{"compound": "non-crystalline SiO2 with 4.1 surface OH per nm²", "system": "reaction O-SiMe(OMe)2* + H2O → O-SiMe(OH)(OMe)* + MeOH (co-reactant's ligand exchange; following O-H* + SiMe(OMe)3 → O-SiMe(OMe)2* + MeOH; the grafted Si is bonded to one O of the surface), 1.45 nm² supercell", "method": "r2SCAN+rVV10", "remark": "one patch of a glass that a learned potential made", "lower-bound estimate of the transition structure's imaginary frequency [cm⁻¹]": 368}